DFT results

Compound & Space group & System & Theory & Remark & Formation energy [eV per atom] & measured \\
\hline
tetragonal AuTa3 & P4/mmm & - & GGA-PBEsol & - & -0.1 & - \\
LaPdGa2Si & Imm2 & - & SevenNet-0 (machine-learned potential) & - & -0.7 & - \\
tetragonal AuBaP & I-4m2 & - & HSE & doubtful: it includes the strain energy of another functional's geometry & -0.9 & - \\
D022 Al3Ti & - & - & LDA & doubtful: it includes the strain energy of another functional's geometry & -0.4 & formation enthalpy -34 kcal/mol, or -0.369 eV/atom \\
rhombohedral Co2Ru3Os3Sc4 & R-3m & 1/1 superlattice & MACE-MPA-0 (machine-learned potential) & - & -0.3 & - \\
tetragonal AlPdNi & P4/mbm & 1/1 superlattice & GGA-PBEsol & - & -0.4 & - \\
orthorhombic V2ZrC & Cmcm & - & SevenNet-0 (machine-learned potential) & doubtful: it relaxed to a cell whose proportions differ from the given one's by over 8% & -0.3 & - \\
monoclinic SnZrS2Te2 & Cc & - & rSCAN & doubtful: it includes the strain energy of another functional's geometry & -0.8 & - \\
NbCrB3 & C2/m & 2 + 2 superlattice & r²SCAN & doubtful: it includes the strain energy of another functional's geometry & -0.5 & - \\
Y3PSbAs & P4/mmm & 1 + 1 superlattice & HSE & - & -1.6 & - \\
tetragonal Au2SrBaP2 & I-4m2 & 1/1 superlattice & optPBE-vdW & doubtful: it includes the strain energy of another functional's geometry & -0.9 & - \\
wolframite-type WMgO4 & P2/c & - & GGA-PBEsol & - & -2.5 & formation enthalpy -345.2 kcal/mol (298 K) \\
tetragonal AuSc2Hf & P4/mmm & - & PET-OMat-S (machine-learned potential) & - & -0.4 & - \\
HfZrIn6 & P4/nmm & 2 + 2 superlattice & GGA-PBEsol & - & -0.2 & - \\
hexagonal Pb2Rh3Ba & P6/mmm & - & OFR2 & doubtful: it includes the strain energy of another functional's geometry & -0.3 & - \\
monoclinic InKSb & C2/m & - & r²SCAN & - & -0.5 & - \\
Ta2V & P4/mmm & - & MS-B86bl & doubtful: it includes the strain energy of another functional's geometry & 0.0 & - \\
monoclinic Cu2GeS3 & - & - & PET-OMat-S+D3(BJ) (machine-learned potential) & - & -0.4 & formation enthalpy -213.7 kJ/mol (298 K, EMF) \\
orthorhombic W3Ta & Immm & - & PET-OMAD-S (machine-learned potential) & - & -0.1 & - \\
monoclinic GaInTa2Hf2 & P2/c & 2/2 superlattice & r²SCAN & - & -0.1 & - \\
tetragonal ordered Mo3Mg0.5Cd0.5 & P-4m2 & 2/2 superlattice & BLYP & doubtful: it includes the strain energy of another functional's geometry & 0.3 & - \\
PdPtSi & P4/nmm & 1 + 1 superlattice & WC & - & -0.7 & - \\
α-ZrSi & Pnma & - & GGA-PBEsol & - & -1.0 & formation enthalpy -37 kcal/mol, or -0.802 eV/atom (FeB type, 298 K) \\
tetragonal CuNb2 & I4/mcm & - & LDA & doubtful: it includes the strain energy of another functional's geometry & 0.1 & - \\